crystal  symmetry  method  result
trigonal V2C  P-3m1, #164  r²SCAN  mean surface energy of the equilibrium morphology 2.82 J m⁻²; area fraction of the dominant facet family in the Wulff shape 63 %; Wulff shape flatness 1.04; crystal elongation from the Wulff construction 1; sphericity (Wulff construction) 0.90; energy of formation for a particle 5 nanometres in size -0.307 eV/atom
orthorhombic Pr6GeN4  Cmcm, #63  r²SCAN  crystal elongation from the Wulff construction 1.07; Wulff shape flatness 1.059; area fraction of the dominant facet family in the Wulff shape 38 %; mean surface energy of the equilibrium morphology 0.97 J m⁻²; energy of formation for a particle 5 nanometres in size -1.124 eV/atom; sphericity (Wulff construction) 0.91
hexagonal Ni2CaSi  P63/mmc, #194  r2SCAN+rVV10  bulk elastic modulus 91 GPa
Zr3Rh  I-42m  r²SCAN  average volume per atom 20.6 Å³/atom